Simulation summary

HSE06 on r2SCAN geometries predicts that an O atom (bonded to 3 In and 1 Zn; 2.62 Å from the defect) at interstitial H (charge -1; as H on metal; nearest metals Ga at 1.6 Å, In at 2.1 Å, In at 2.7 Å, Zn at 3.3 Å and In at 3.4 Å) in amorphous InGaZnO4 (remark: such values missed their lab check; a learned potential made the glass; usually not the lowest form at this charge) has a C_Q(¹⁷O) of 2.80 MHz.